Calculated properties

With rev-vdW-DF2, we obtain for the band of the Si-O stretch of O bonded to Hf and Si (mixed with the Hf-O stretch of O bonded to Hf and Si; one mode per cell) at the reacting site after the step O-H* + HfCl4 → O-HfCl3* + HCl on α-quartz SiO₂(0001) with 9.7 geminal silanols per nm² (1.4 nm² supercell) (remark: the product may have lower forms) a bond length averaged over the stretching bonds of 1.621 Å.